{"formula": "(001) TiO2/SnO2 SL (anatase)", "case": "repeated bilayers of 3 and 1 cation planes, free of stress, P-4m2 symmetry, axes follow the ideal anatase cell, labeled so that a ≤ b", "xc": "r²SCAN+rVV10", "remark": "not checked against measurements", "length of lattice vector a [Å]": 3.811, "b-axis length [Å]": 3.811, "lattice parameter c [Å]": 9.847, "unit-cell volume per formula unit (V/Z) [Å³]": 35.75}
{"formula": "bare copper(111)", "case": "C6H6 adsorbed, surface cell area 0.88 nm²", "xc": "r²SCAN+rVV10", "shortest distance from the molecule's C to the surface's Cu [Å]": 2.80, "net Bader charge on the adsorbed molecule [e]": 0.02}